Calculated properties

SnGeBi$_4$Te$_8$, Sb replacing Bi (SbBi) (site 1 of 2) in a sheet, doped with 25% antimony | N12-SX | ionization potential: 4.99 eV
monoclinic Al$_3$Y$_2$Si$_2$ (space group C2/m), (100) facet, 14.9 Å thin film | PET-MAD-S 1.6 (machine-learned potential) | surface energy per unit area: 1.22 J m⁻²
BaCaAu2As2 (space group P-3m1), (11-20) surface, 4.5 Å film | DFT-r2SCAN | EA: 2.86 eV
tetragonal BiLaO$_2$Te (space group I4mm), (100) facet, 6.1 Å thin film | r2SCAN+D4 | surface energy per unit area: 1.07 J m⁻²